First-principles data

We ran DD-r²SCANH with spin-orbit coupling on Lu2TiO5 in Cmcm and found that its DD-r²SCANH Eg(min. direct) − Eg(fundamental) is 0.08 eV.
When AlSiCN in P3m1 is calculated with DD-r²SCANH, the DD-r²SCANH Eg(min. direct) − Eg(fundamental) is 1.01 eV.